Computed values

| crystal | space group | case | method | remark | result |
|---|---|---|---|---|---|
| tetragonal Ru2Ge3 | - | -1.5% biaxial strain in the (001) plane | PET-OMat-S (machine-learned potential) | without LO-TO splitting | highest-frequency Γ mode without LO–TO splitting 323 1/cm |
| Sn2PtPdS8 | #2 | +1.2% biaxial strain in the (100) plane | r2SCAN+D3(BJ) | - | longest S–neighbour distance in the first coordination sphere 2.572 angstrom; strain along the (100) plane normal -1.039 % |